Calculations on S-site O in molybdenite (MoS2) (P6_3/mmc) (2H polytype, at the measured lattice, charge 0, C3v symmetry) with DFT (r2SCAN) yield a mean distance from O to 3 Mo neighbours (for the defect's O) of 2.064 Å and a net spin moment of 0 μB.